Simulation summary

Fe3PtNi4 (I4/mmm) | DFT-PBEsol | DOS within ~0.4 eV of EF: 0.846 states/eV per atom | electron spin polarization in an energy window around EF: -54.17 % | maximum local spin moment: 2.827 Bohr magnetons
Nb10Si6C (P-31m), Si_Nb^{0} defect (site 1 of 3), 34-atom host supercell | hybrid DFT (HSE06) | DOS within ~0.4 eV of EF: 0.361 states/eV per atom
Zr4RhGa (I422), neutral Rh-on-Zr antisite, 24-atom cell | BLYP | DOS within ~0.4 eV of EF: 1.071 states/eV per atom
Nb3B2 (P4/mbm) | hybrid DFT (HSE06) | DOS within ~0.4 eV of EF: 0.240 states/eV per atom
Cu3Sn (P63/mmc), Au_Sn defect, doped with 16.7% gold | DFT-PBEsol | DOS within ~0.4 eV of EF: 0.294 states/eV per atom
Ti4GaC2As (P-6m2) | DFT (r2SCAN) | DOS within ~0.4 eV of EF: 0.470 states/eV per atom
Pd6Sn2Te (P-62m), Ag_Pd defect (13-fold site), 1-in-18 replacement | DFT (r2SCAN) | DOS within ~0.4 eV of EF: 0.367 states/eV per atom
Mo3VSe8 (Pmm2) | r2SCAN+rVV10 | DOS within ~0.4 eV of EF: 0.337 states/eV per atom